First-principles data

crystal & space group & system & method & remark & result \\
\hline
β-Si$_{3}$N$_{4}$(0001) covered with NH$_{2}$ (6.0 nm⁻²) and NH (6.0 nm⁻²) & - & gain peak (mostly the bend of NH bonded to two Si) in the infrared difference spectrum (after less before, reacting groups only, field normal to the surface, 20 cm-1 line width) of the step N-H* + N-HfCl3* → (N)2HfCl2* + HCl (earlier: HfCl4 binds at N-H and loses Cl as HCl), 1.5 nm² cell & r2SCAN+rVV10 & not checked against measurements; the product may have lower forms & increase in I$_{IR}$ per cell, reported as one line of the same peak amplitude 5.5 km/mol \\
aqueous reaction with reactants SiH$_{2}$F(SiH$_{3}$) and HOCl and products HCl and SiH$_{2}$F(OSiH$_{3}$) & - & undissociated molecules at 1 mol/L in pure water, no explicit solvent & ωB97M-V/SMD//B3LYP-D4 & checked against only a few measurements & G(products) − G(reactants) at 25 °C -451.0 kJ/mol; electronic energy of reaction -458.4 kJ/mol \\
F_O in a-InGaZnO$_{4}$ (cooling rate 270 K/ps) & - & mean over sites, Fermi level at the conduction band minimum, against ½F2 and ½O2 & HISS & a learned potential made the glass; not checked against measurements; some of its traps are shallow in r2SCAN, and may ionise in a larger cell & defect formation energy, q = -1 0.25 eV \\
aqueous reaction with reactants SiF$_{3}$(SiH$_{2}$CH$_{3}$) and H$_{2}$O$_{2}$ and products SiF$_{3}$(OSiH$_{2}$CH$_{3}$) and H$_{2}$O & - & undissociated molecules at 1 mol/L in pure water, no explicit solvent & r2SCAN-D4/SMD//B3LYP-D4 & checked against only a few measurements & G(products) − G(reactants) at 25 °C -539.0 kJ/mol \\
amorphous mixed oxide of indium, gallium and zinc in the atomic proportions 3:2:1 & - & Ga atom (bonded to 4 O at 1.85 to 1.90 Å), defect-free, quenched sample 4 & HSE06 on r2SCAN geometries & such values missed their lab check; a learned potential made the glass & ⁷¹Ga NMR quadrupolar coupling parameter C_Q 15.3 MHz \\
LiF(100) & - & reaction Li* + F* + NH3(g) → Li(NH2)* + HF(g) at a top Li atom (originally bonded to 5 F), 1.18 nm² cell & rev-vdW-DF2//r2SCAN+rVV10 & not checked against measurements & reaction energy of the ligand uptake step 2.29 eV \\
Ru(0001), with a quarter layer of O in hcp hollows (2×2) & - & band of the bend of CH bonded to two C and Pt (mixed with the rock of CH3 bonded to Pt; the 5th highest in wavenumber of 5 such; 3 modes per cell) at the reacting site after the step Pt(MeCp)Me3 → C9H15Pt* + H* (Pt(MeCp)Me3 dissociates at a C-H bond of the ring's methyl), 1.0 nm² cell & r2SCAN+rVV10 & the product may have lower forms & contribution of the assigned motion to the band 69 % \\
intermediate in the aqueous oxidation of the Si-Si bond of SiHF-Si on an edge of a ten-atom cage cut from silicon and capped with H, as on a (100) face (a cluster model of silicon) by H2SO5 & - & 3 further explicit waters, etchant at 1 mol/L, its parts already together, multistep oxidation; at this point: adduct & ωB97M-V/SMD//B3LYP-D4 & - & Wiberg bond index (WBI) for the Si-Si bond to the departing group 0.94; partial charge on the central Si from IAO population analysis 0.78 e; partial charge on the leaving silicon from intrinsic atomic orbital analysis 0.01 e; new-bond Si–O Wiberg index 0.48 \\
HfZrO$_{4}$ & Pc & $\mathrm{Si_{Hf}}$-$\mathrm{Ta_{Hf}}$ associate, an ordered alloy, in its lowest form at each charge & hybrid DFT (HSE06) & not checked against measurements & lowest principal elastic dipole moment at charge +1 and E$_{F}$ = E$_{v}$ (positive sign: defect expands the lattice) -15.1 eV; middle of the three eigenvalues of the elastic dipole P, charge state q = +1, Fermi level pinned at the VBM, P > 0 for expansion -3.0 eV; largest principal value of the elastic dipole tensor in charge state +1 with the Fermi level at the VBM (positive for lattice expansion) 7.9 eV \\
GaAs (110) surface, bare before adsorption, with 13.3 × 10¹⁴ H atoms/cm² adsorbed & - & reaction H(g) → H(surface), 1.35 nm² cell & rev-vdW-DF2//r2SCAN+rVV10 & r2SCAN+rVV10 missed its lab check on metals; a rebuilt layer, which a real surface needn't reach & mean reaction energy between zero coverage and this coverage -2.36 eV \\
one HF molecule on free-standing graphene with a trivacancy & - & - & RPBE-D3(0) on r2SCAN+rVV10 geometries & r2SCAN+rVV10 missed its lab check on the few such cases measured; bonds of the sheet break open; one such state, which may not be the lowest & energy relative to the free gas, dissociated and chemisorbed -1.40 eV \\
Cu_3 on clean monoclinic WO$_{3}$(001) & - & unreacted with the surface & rev-vdW-DF2 & the same calculation in r2SCAN+rVV10 missed its lab check & heaped or upright form energy, taken relative to the flat-lying form 0.47 eV \\